Calculated properties

Formula, Space group, Case, Theory, Share of antisites at 1000 K by a learned potential's cluster expansion [%], Ordering energy by a learned potential's cluster expansion [meV per atom]
LaIr3Ge2, No. 191, pair: Ge Ir, "PET-MAD, in a cluster expansion on structures that the potential relaxed and DFT didn't", 0.0, 281